Simulation summary

Sc₂PtPd in P4/mmm; DFT-HSE06; bulk modulus K 130 GPa
Ag₂RaSiS₄ in I4̄2m; DFT-r2SCAN (remark: without LO-TO splitting); top zone-centre optical mode 506 cm⁻¹
ordered Mg₀.₂₅Cd₀.₇₅S in P3m1; DFT-HSE06; ΔE_f -1.0 eV per atom
Sr₃SiO₅ in P4̄3m; DFT-r2SCAN; CBM effective mass 0.42 mₑ
CuPdAs in P4/nmm; DFT (LDA); cell volume per atom 14 Å3/atom
TaPt2S5Te in Cm; DFT (LDA) (remark: doubtful: it includes the strain energy of another functional's geometry); ΔE_f -0.6 eV per atom
VMo in Pm-3m; DFT-PBEsol (remark: without LO-TO splitting); top zone-centre optical mode 301 cm⁻¹
Hf8Pd in I4/mmm; DFT-PBEsol (remark: without LO-TO splitting); top zone-centre optical mode 147 cm⁻¹